Simulation summary

At the RPBE level, CuAu-ordered InGaP2 [P-4m2] (+3% biaxial strain in the (001) plane, other dimensions held) shows a calculated energy band gap of 0.6 eV. In the lab, unstrained InGaP2 (phase not stated) shows a band gap of 1.8 eV.
According to SevenNet-0 (machine-learned potential), TlAg2I3 [Cmcm] (remark: without LO-TO splitting) has a highest Γ-point phonon frequency of 134 cm-1.
At the PBE level, SrCo2P2 [I4/mmm] (+0.8% uniaxial strain along [001]) shows an electronic DOS in a window of about ±0.2 eV centered on the Fermi energy of 0.713 states/eV per atom, a spin polarization ratio near the Fermi energy of 33.19 % and a max. atomic spin moment m_s of 0.315 Bohr magnetons.
According to HSE06@PBE, GeSiO4 [C2] (+3% biaxial strain in the (001) plane) has a calculated energy band gap of 6.1 eV.
At the PBE level, Al2AsBi [No. 156] shows a ΔH_f of -0.1 eV atom⁻¹.
According to MACE-MPA-0 (machine-learned potential), yttrium monoaluminate [No. 155] (+1.2% uniaxial strain along [1-100]) (remark: without LO-TO splitting) has a highest Γ-point phonon frequency of 673 cm-1.
According to revPBE, Ni4As3Bi [Pmm2] (-1.5% uniaxial strain along [100]) has a calculated energy band gap of 0.0 eV.
According to LDA, Al4PAs3 [No. 8] (Cm order with 46% unlike pairs) has a ΔH_f of -0.5 eV atom⁻¹.